Simulation summary

r²SCAN predicts that intermetallic Ag2Au3In (space group Pmmn) has a σ_abs/V for a small spherical nanoparticle in water at λ = 400–700 nm of 29 μm²/μm³ and a σ_abs/V for a small spherical nanoparticle in water at λ = 700–1350 nm of 1.5 μm²/μm³.
r2SCAN+rVV10 gives P3SiTe4Y8 (space group R-3m) a σ_abs/V for a small spherical nanoparticle in water at λ = 400–700 nm of 12 μm²/μm³ and a σ_abs/V for a small spherical nanoparticle in water at λ = 700–1350 nm of 11 μm²/μm³.
r²SCAN gives intermetallic SrIrCuGa (space group R3m) a σ_abs/V for a small spherical nanoparticle in water at λ = 400–700 nm of 21 μm²/μm³ and a σ_abs/V for a small spherical nanoparticle in water at λ = 700–1350 nm of 5.4 μm²/μm³.
r²SCAN gives intermetallic BaCa2Ag9 (space group R-3m) a σ_abs/V for a small spherical nanoparticle in water at λ = 400–700 nm of 53 μm²/μm³ and a σ_abs/V for a small spherical nanoparticle in water at λ = 700–1350 nm of 2.8 μm²/μm³.